First-principles data

## ordered In0.8Ga0.2As0.4P0.6 (space group R3m)
HSE results
theoretical lowest direct bandgap: 0.691 eV

## GaAl2P3 (space group C222)
MS2 results
theoretical lowest direct bandgap: 1.992 eV

## Mg3SSe2 (space group Immm)
SCAN results
theoretical lowest direct bandgap: 2.631 eV

## zinc-blende AlAs (space group F-43m), +0.75% biaxial strain in the (110) plane
GW (G₀W₀@HSE06) results
theoretical lowest direct bandgap: 3.200 eV
expt.: unstrained AlAs (zinc blende, F-43m): smallest direct gap = 3.03 eV (300 K)

## IrAlF6 (space group R-3)
HISS results
theoretical lowest direct bandgap: 5.796 eV

## CdPbTe2 (space group R3m)
HISS results
theoretical lowest direct bandgap: 1.662 eV
harmonic average of the effective mass of holes over crystal directions: 0.524 m_0

## Na2TaBiO6 (space group R3), +0.8% biaxial strain parallel to (0001)
DD-r2SCANH results
theoretical lowest direct bandgap: 3.517 eV

## rhombohedral BaTiO3 (space group R3m), -0.8% uniaxial strain along [1-100]
GGA-PBEsol results
theoretical lowest direct bandgap: 2.419 eV
expt.: unstrained BaTiO3 (tetragonal, P4mm): smallest direct gap = 3.13 eV (single crystal, 298 K, from k^2 extrapolation, optical absorption edge)

## Zr2N2O (space group I4/mmm), -0.8% biaxial strain parallel to (001)
r2SCAN0 results
theoretical lowest direct bandgap: 4.221 eV

## MgSrNF (space group R3m)
HSEsol results
theoretical lowest direct bandgap: 2.333 eV

## CdHgSe2 (space group Cm), -1.5% biaxial strain in the (001) plane
MS2 results
remark: doubtful: the gap is so narrow that the bands may be crossed or inverted
theoretical lowest direct bandgap: 0.036 eV

## Mg3ZnO4 (space group R-3m), -1.6% uniaxial strain along [1-100]
r²SCAN results
theoretical lowest direct bandgap: 4.134 eV

## Ag2TeI4 (space group I4/m), +0.8% biaxial strain parallel to (100)
r²SCAN results
theoretical lowest direct bandgap: 1.782 eV

## ordered ZnGe0.5Si0.5P2 (space group I-4), in the unit cell of Zn2GeSiAs4
PBE0 results
theoretical lowest direct bandgap: 2.566 eV

## Cd2La2CuAgP4 (space group Cm)
WC results
theoretical lowest direct bandgap: 0.294 eV

## BAl3N2As2 (space group Cm)
HSEsol results
theoretical lowest direct bandgap: 0.665 eV

## MgLaNS (space group R3m)
MGGAC results
theoretical lowest direct bandgap: 3.111 eV

## Pb2CdI6 (space group P-31m), -0.75% biaxial strain parallel to (0001)
r2SCAN+D3(BJ) results
theoretical lowest direct bandgap: 2.938 eV

## ordered InP0.25As0.25Sb0.5 (space group Pmm2)
HSE results
theoretical lowest direct bandgap: 0.309 eV

## Ag2CdGeSe2Te2 (space group C2)
HSE results
theoretical lowest direct bandgap: 0.727 eV

## Cs2K2Mg4SbP3 (space group I4mm)
evGW0@PBEsol results
theoretical lowest direct bandgap: 2.024 eV

## Ga2AlNP2 (space group Imm2)
r²SCAN results
theoretical lowest direct bandgap: 0.744 eV

## MgZn2S3 (space group Immm)
LDA results
theoretical lowest direct bandgap: 0.343 eV

## RbLiZrF6 (space group P312)
GGA-PBEsol results
theoretical lowest direct bandgap: 7.215 eV